First-principles data

the gas-phase reaction BH2(SiMe3) → BH + SiHMe3
functional: ωB97M-V//PBE0-D3(BJ)
remark: not checked against measurements
ΔH_298K for the reaction: 312.6 kJ mol⁻¹
ΔG_rxn at 298 K and 1 bar: 277 kJ mol⁻¹
ΔG_rxn at 500 K and 1 bar: 252 kJ mol⁻¹
ΔG_rxn at 700 K and 1 bar: 228 kJ mol⁻¹

0.5 ML O(3-fold hollow)/Mo(110)-(2×1), F atom (bonded to Mo; F-Mo 1.86 Å) of intact adsorbed MoF6, coverage 0.89 per nm²
functional: RPBE ΔSCF on r2SCAN+rVV10 geometries
remark: its lab check passed, but had no case like this; partly dissociated, with a bond stretched by over 18%; at best metastable, as a reacted form is lower; a bond of the surface opens
F 1s core-electron binding energy (CEBE) from EF on a scale anchored to one measured line: 683.60 eV